| Formula | Case | Functional | Remark | Excess activation energy of vacancy-mediated hopping over Ru's own (hop barrier difference less vacancy binding) [eV] |
|---|---|---|---|---|
| Sb on Ru's site in amorphous Ru70Ta30 | mean over sites | DFT-r2SCAN | this method missed its lab check; a learned potential made the glass; only 2 sites gave a value; sites were chosen for an easy hop of the host's atom | -0.93 |
| substitutional B on the Ru site in amorphous Ru$_{72}$B$_{28}$ | mean over sites | RPBE on r²SCAN geometries | the same calculation in r2SCAN missed its lab check; a learned potential made the glass; some hops differ from the host atom's; only 2 sites gave a value; sites were chosen for an easy hop of the host's atom | 0.61 |
| Ge on Ru's site in amorphous Ru37Ta37N26 | mean over sites | RPBE on r²SCAN geometries | not checked against measurements; a learned potential made the glass; some hops end in hardly any well; some hops differ from the host atom's; only 1 site gave a value; sites were chosen for an easy hop of the host's atom | -0.70 |
| Pt on Ru's site in amorphous Ru70Ta30 | mean over sites | DFT-r2SCAN | this method missed its lab check; a learned potential made the glass; sites were chosen for an easy hop of the host's atom | -0.36 |